DFT results

formula & symmetry & case & method & remark & result \\
\hline
clean GaAs(110) surface & - & surface As atom (bonded to 3 Ga, and to Si of the adsorbate; 0.4 Å below the adsorbate-free surface's top heavy atom) beside reacted Si2Cl6 (split into Cl5Si2 (on As) and Cl (on Ga)), areal coverage of 0.74 per square nanometer & r²SCAN on r²SCAN+rVV10 geometries & other products may be lower & Bader charge of As (ground state) -0.84 e; Bader charge of As (with the core hole, counting its charge) -0.94 e \\
zinc-blende AlAs & F-43m & Te on As's site, charge +1, atom: As with 4 Al at 2.43 to 2.46 Å, 4.1 Å from the defect & r2SCAN & - & Bader charge of As (ground state) -1.99 e; change in the Bader charge of As (from the perfect crystal) 0.00 e \\